{"compound": "strontium uranium magnesium oxide (Sr2UMgO6)", "space_group": "Fm-3m", "method": "DFT (r2SCAN)", "K_0 [GPa]": 123}
{"compound": "MnSe", "space_group": "P63/mmc", "method": "DFT (r2SCAN)", "remark": "not the ground state; doubtful: it relaxed to a cell whose proportions differ from the given one's by over 8%", "K_0 [GPa]": 73}
{"compound": "Mo-Pt compound MoPt3", "space_group": "P63/mmc", "method": "DFT-PBEsol", "K_0 [GPa]": 297}
{"compound": "NaLiCa2I6", "space_group": "R3", "method": "PET-OMat-S (machine-learned potential)", "K_0 [GPa]": 16}